1. a Ga vacancy with added 3 H near the interface of amorphous HfO2 on amorphous InGa3Zn2O8, 3.0 Å into the amorphous InGa3Zn2O8 from interface 1: hybrid DFT (HSE06) (remark: one site in one model; includes a wider rearrangement of the stack; not checked against measurements) binding energy (positive if bound) relative to 3 separate atoms of interstitial H 4.9 Å into the amorphous InGa3Zn2O8 (Fermi level at mid-gap of amorphous InGa3Zn2O8) -0.57 eV, binding energy (positive if bound) relative to 3 separate atoms of interstitial H 4.9 Å into the amorphous InGa3Zn2O8 (Fermi level at the CBM of amorphous InGa3Zn2O8) 1.28 eV